PBEsol run on GeO₂ (No. 15), +1% equibiaxial strain in (001) finished: average electron effective mass = 0.47 m₀
LDA run on AlB₃N₄ (No. 115), +1.5% equibiaxial strain in (110) finished: average electron effective mass = 0.48 m₀
PBEsol run on MoSSe, two-dimensional (2D) nanosheet, uniaxial strain ε_yy = +0.75%, y in-plane and ⊥ shortest lattice vector finished: average electron effective mass = 0.51 m₀
PBEsol run on ordered Ge₀.₂₅Si₀.₇₅O₂ (No. 10), -2.4% strain along the [100] axis, no transverse cell relaxation finished: average electron effective mass = 0.48 m₀
PBEsol+U run on Pb2TiSnO6 (R3m) finished: average electron effective mass = 0.39 m₀
r2SCAN+rVV10 run on ordered GaSe₀.₅S₀.₅ (No. 187), -2.4% equibiaxial strain in (0001) (remark: doubtful) finished: average electron effective mass = 0.64 m₀
LDA run on IrHf₂TaO₈ (No. 35) (remark: doubtful) finished: average electron effective mass = 0.59 m₀
LDA run on In₅AlP₆ (No. 115), under 6 GPa finished: average electron effective mass = 0.10 m₀
PBEsol run on Sr₃HfZr₂O₉ (No. 123), -1% [001] uniaxial strain finished: average electron effective mass = 0.49 m₀
r2SCAN run on BaSnZr2O6 (Cmcm) finished: average electron effective mass = 0.67 m₀
PBE+D3(BJ) run on InGaAlP₃ (No. 8), +0.5% [010] uniaxial strain finished: average electron effective mass = 0.37 m₀
LDA run on HfTiO4 (I41md), at 15 GPa finished: average electron effective mass = 1.06 m₀
PBEsol run on Zr₃Ge₃N₈ (No. 5), -1% equibiaxial strain in (100) finished: average electron effective mass = 0.62 m₀
r2SCAN+rVV10 run on SrSnS₃ (No. 186) (remark: doubtful) finished: average electron effective mass = 0.54 m₀
r2SCAN run on PbBi2Se4, sheet, +2% uniaxial strain in its plane, at right angles to a shortest lattice vector finished: average electron effective mass = 0.13 m₀
GLLB-SC run on SrSn6N8 (Imm2) finished: average electron effective mass = 0.53 m₀
GFN1-xTB (tight binding) run on W₂Mo₂S₅Se₃, two-dimensional (2D) nanosheet, in-plane uniaxial ε = +3.6%, ⊥ shortest lattice translation, other dimensions kept constant finished: average electron effective mass = 0.49 m₀
PBEsol run on alpha-Cd₃TeO₆, biaxially strained by +3% in the (010) plane, cell otherwise fixed finished: average electron effective mass = 0.15 m₀
r2SCAN+D3(BJ) run on SrTiO₃ (No. 194), biaxially strained by +3.6% in the (0001) plane, cell otherwise fixed finished: average electron effective mass = 0.73 m₀ [experiment: SrTiO3 (phase not stated): electron mass = 5.1 m_e (7.5e+19 carriers per cm³, 4.2 K, density-of-states, all ellipsoids, n-type hydrogen-reduced, magnetic susceptibility)]
PBEsol run on W2MoO9 (Cmmm), +0.75% shear strain between [001] and [010] (remark: doubtful: the gap is so narrow that the bands may be inverted) finished: average electron effective mass = 0.22 m₀
RPBE run on ordered In₀.₅Al₀.₅N (No. 8), -1.5% [100] uniaxial strain finished: average electron effective mass = 0.15 m₀
PBE+D4 run on Al2AsSb (P-4m2) finished: average electron effective mass = 0.15 m₀
r2SCAN run on Cr2O3 (R-3c), -2% biaxial strain in the (10-10) plane finished: average electron effective mass = 2.43 m₀
r2SCAN+rVV10 run on Ba₂SrTi₃O₉ (No. 164) finished: average electron effective mass = 0.63 m₀
PBE run on Ba2HfZrO6 (Fm-3m), +3% uniaxial strain along [110], other dimensions held finished: average electron effective mass = 0.50 m₀
LDA run on Sb₂SeTe₂, two-dimensional (2D) nanosheet, under an in-plane biaxial strain of +1.2% finished: average electron effective mass = 0.09 m₀
PBEsol run on Cd₃ZnTe₂Se₂ (No. 35), +1% equibiaxial strain in (010) finished: average electron effective mass = 0.04 m₀
PBEsol run on ordered Mg₀.₅Zn₀.₅O (No. 156), biaxially strained by +3% in the (0001) plane, cell otherwise fixed finished: average electron effective mass = 0.24 m₀
optB86b-vdW run on monoclinic AlNbO₄, biaxially strained by +4.5% in the (100) plane, cell otherwise fixed finished: average electron effective mass = 1.65 m₀
LDA run on InGaAl₂O₆ (No. 8), +0.5% [001] uniaxial strain finished: average electron effective mass = 0.30 m₀
RPBE run on InGaSTe (No. 31) finished: average electron effective mass = 0.25 m₀
PBEsol run on Ti₄PdPt₃Sn₄ (No. 215), shear strain of +4.5% between the [110] and [001] directions finished: average electron effective mass = 1.44 m₀